First-principles data

With rMS-RPBEl, we obtain for N₆TiW₅ (space group P3m1) an electronic DOS in a window of about ±0.4 eV centered on the Fermi energy of 0.576 states/eV per atom. Calculations on Cr₅MoSi₂ (space group P4̄m2) with BEEF-vdW yield an electronic DOS in a window of about ±0.4 eV centered on the Fermi energy of 0.723 states/eV per atom and an alloy formation enthalpy from the Pm3̄n parent compounds Mo₃Si and Cr₃Si of 38.77 meV/atom. Calculations on As₄C₂Si (space group Pn3̄m) with MS0 yield an electronic DOS in a window of about ±0.4 eV centered on the Fermi energy of 0.741 states/eV per atom. With rSCAN, we obtain for CaIn₂La₄N₂Sr (space group I4/mmm) an electronic DOS in a window of about ±0.4 eV centered on the Fermi energy of 0.468 states/eV per atom. With DFT (LDA), we obtain for CrMoV₁₀ (space group C2/m) an electronic DOS in a window of about ±0.4 eV centered on the Fermi energy of 1.413 states/eV per atom. Calculations on HfSnSe4 (space group P2/m) with DFT (LDA) yield an electronic DOS in a window of about ±0.4 eV centered on the Fermi energy of 0.285 states/eV per atom and an alloy formation enthalpy from the P3̄m1 parent compounds SnSe₂ and HfSe₂ of 59.42 meV/atom. Calculations on AsCo₂SiY (space group Fmm2) with r2SCAN+rVV10 yield an electronic DOS in a window of about ±0.4 eV centered on the Fermi energy of 0.489 states/eV per atom, a spin polarization near E_F of 8.65 % and a maximum atom-resolved spin moment of 0.786 Bohr magnetons. With BEEF-vdW, we obtain for Au₆CoFe₂Zr₃ (space group C2/m) an electronic DOS in a window of about ±0.4 eV centered on the Fermi energy of 0.772 states/eV per atom. Calculations on NbRh3 (space group Pm-3m) with DFT-r2SCAN yield an electronic DOS in a window of about ±0.4 eV centered on the Fermi energy of 0.580 states/eV per atom. With DFT-r2SCAN, we obtain for Ag₈HgSr₂Zn (space group P6̄m2) an electronic DOS in a window of about ±0.4 eV centered on the Fermi energy of 0.356 states/eV per atom, an ω_max(Γ) of the simulation cell of 204.3 1/cm and an alloy formation enthalpy from the P6̄m2 parent compounds SrAg₄Zn and SrAg₄Hg of 1.541 meV/atom. Calculations on Al₂NbTi₂W (space group I4mm) with DFT-r2SCAN yield an electronic DOS in a window of about ±0.4 eV centered on the Fermi energy of 0.649 states/eV per atom, an ω_max(Γ) of the simulation cell of 343.8 1/cm and an alloy formation enthalpy from the P4/mmm parent compounds Ti₃WAl₂ and Nb₃WAl₂ of -4.864 meV/atom. Calculations on AgAl₃Co₂ (space group P4/mmm) with AM05 yield an electronic DOS in a window of about ±0.4 eV centered on the Fermi energy of 0.473 states/eV per atom.